{"formula": "Sn₂IrOsNb₂", "sg": "R3m", "xc": "LDA", "net magnetization [μB per atom]": 0.00}
{"formula": "LuCu₃B₂O₆", "sg": "R3̄", "xc": "r²SCAN", "net magnetization [μB per atom]": 0.00}
{"formula": "AgAlTe2", "sg": "Pmc21", "xc": "PBE", "net magnetization [μB per atom]": 0.00}
{"formula": "Zr₂SbN", "sg": "P6₃/mmc", "xc": "r²SCAN+rVV10", "net magnetization [μB per atom]": 0.00}